formula & space group & functional & calculated band gap [eV] \\
\hline
EuIrGeH & P4/nmm, No. 129 & HSE & 0.00 \\
Fr$_{2}$NaCeI$_{6}$ & Fm$\bar{3}$m, No. 225 & r²SCAN+U & 2.08 \\
K4Na2Fe(HF2)3F6 & P2 & HSE & 5.30 \\
CrMo2Te2Se4 & Pc & HSE & 0.00 \\
BaCo$_{6}$S$_{8}$ & R$\bar{3}$, No. 148 & HSE & 0.78 \\
Rb2TlFeF6 & P21/c & HSE & 4.03 \\
Na$_{3}$Ti$_{2}$VSe$_{6}$ & C2/m, No. 12 & HSE & 0.87 \\
LaAmO$_{4}$ & R$\bar{3}$m, No. 166 & HSE & 0.00 \\
RaCaFe$_{4}$O$_{8}$ & P$\bar{3}$1m, No. 162 & HSE & 4.70 \\
Ca$_{2}$BiH & P4/nmm, No. 129 & HSE & 0.85 \\
K$_{4}$NaMn$_{3}$Br$_{12}$ & Im$\bar{3}$m, No. 229 & r²SCAN+U+rVV10 & 0.00 \\
Cs$_{2}$RbMoBr$_{6}$ & Fm$\bar{3}$m, No. 225 & HSE & 3.51 \\
MgHgZnF$_{6}$ & P$\bar{3}$1c, No. 163 & HSE & 4.47 \\
KLiNp2Cl8 & P-1 & r²SCAN+rVV10 & 1.74 \\
Cs$_{4}$CuAuAs$_{2}$ & C2/m, No. 12 & r²SCAN+rVV10 & 1.03 \\
BiCrS$_{2}$ & P2$_{1}$/m, No. 11 & HSE & 0.00 \\
C$_{7}$H$_{13}$NO$_{2}$S$_{2}$ & P2$_{1}$, No. 4 & r²SCAN+rVV10 & 4.32 \\
NaLiPtO3 & P21/m & HSE & 3.30 \\
Tl$_{3}$Ac$_{2}$PuS$_{6}$ & C2/m, No. 12 & HSE & 2.97 \\
YbMnIrGe$_{2}$ & I$\bar{4}$m2, No. 119 & HSE & 0.00 \\
RuOsTe$_{4}$ & P2/m, No. 10 & HSE & 1.05 \\
Ga5As2PS3 & Pmm2 & HSE & 2.06 \\
Na$_{3}$TlO$_{2}$ & Pnma, No. 62 & HSE & 2.72 \\
NiMn(PO4)2 & P21/m & r²SCAN+U & 1.05 \\